We ran DFT (PBEsol) on trigonal LuZrPd<sub>2</sub>Sb<sub>2</sub> (P-3m1, no. 164) and found that its compression modulus is 109 GPa.

We ran HSE06 hybrid DFT on spinel nickel germanate (under biaxial strain of +2% in the (001) plane, other dimensions fixed) and found that its avg. NN distance r<sub>NN</sub> is 1.873 Å, its shortest Ni–neighbor distance in the first coordination shell is 2.072 Å and its d<sub>max</sub> from Ni to its first coordination shell is 2.102 Å.

We ran optPBE-vdW on K4H4TeSSe2 (Cm) and found that its ΔH<sub>f</sub> is -0.73 eV/atom.

When SnSi4C3Ge2 (Cm) is calculated with HSE06 hybrid DFT, the density of states within about 0.2 eV of the Fermi energy is 0.034 states/eV per atom.

When tetragonal HfCdZn<sub>4</sub> (P4/mmm, no. 123) is calculated with PET-MAD-S 1.6 (machine-learned potential) (remark: without LO-TO splitting), the highest phonon wavenumber at q = 0 (without LO–TO splitting) is 175 cm⁻¹.

We ran SevenNet-l3i5 (machine-learned potential) on hexagonal Hf<sub>2</sub>GeN (P6<sub>3</sub>/mmc, no. 194) (-1.2% biaxial strain parallel to (0001)) and found that its volume is 15.0 Å^3/atom.

We ran HSE06 hybrid DFT on orthorhombic LiHTe (Ama2, no. 40) (remark: without LO-TO splitting) and found that its highest phonon wavenumber at q = 0 (without LO–TO splitting) is 2108 cm⁻¹.

When MoAlSi (P3212) is calculated with DFT (PBEsol), the phonon contribution to the basal-plane electrical resistivity at 300 K is 62.41 μΩ cm, the phonon-induced electrical resistivity in the c direction at 300 K is 26.14 μΩ cm, the total EPC strength λ is 0.360 and the electron mean free path at 300 K is 4.759 nm.

When Ti2B (R3m) is calculated with SCAN, the density of states within about 0.2 eV of the Fermi energy is 0.679 states/eV per atom.

We ran HSE06 hybrid DFT on tetragonal FeCo<sub>3</sub>Ga<sub>4</sub> (P4/mmm, no. 123) (remark: doubtful: the cell isn't fully relaxed) and found that its volume is 12.8 Å^3/atom.

We ran r2SCAN meta-GGA on orthorhombic LaYRu<sub>2</sub>Co<sub>2</sub>B<sub>4</sub> (C222, no. 21) (ε_[100] = +0.75%, uniaxial) and found that its lattice parameter along the a axis is 5.371 Å, its b lattice parameter is 9.765 Å, its cell length c is 5.329 Å, its ρ is 7.024 g/cm3, its avg. NN distance r<sub>NN</sub> is 2.257 Å and its shortest Co–neighbor distance in the first coordination shell is 2.051 Å.

We ran WC on tetragonal Hf<sub>2</sub>TaWSi<sub>2</sub> (P-4m2, no. 115) and found that its density of states within about 0.4 eV of the Fermi energy is 0.413 states/eV per atom.

We ran r2SCAN meta-GGA on rhombohedral Ga<sub>7</sub>P<sub>2</sub>As<sub>2</sub>Sb<sub>3</sub> (R3m, no. 160) (at the lattice parameters of In<sub>7</sub>P<sub>2</sub>As<sub>2</sub>Sb<sub>3</sub>) and found that its minimum optical phonon frequency ω<sub>min</sub> at the Γ point (imaginary modes negative) is 29.73 cm⁻¹.

When TiTa3Si2 (Fmm2) is calculated with BEEF-vdW, the density of states within about 0.2 eV of the Fermi energy is 0.627 states/eV per atom.

When monoclinic WTi<sub>4</sub> (C2/m, no. 12) is calculated with OFR2 (remark: doubtful: it includes the strain energy of another functional's geometry), the ΔH<sub>f</sub> is 0.02 eV/atom.

When orthorhombic Ga<sub>4</sub>NP<sub>2</sub>Bi (Pmm2, no. 25) is calculated with r2SCAN meta-GGA, the lattice parameter along the a axis is 3.634 Å, the b lattice parameter is 3.912 Å, the cell length c is 11.36 Å, the ρ is 5.796 g/cm3 and the avg. NN distance r<sub>NN</sub> is 2.274 Å.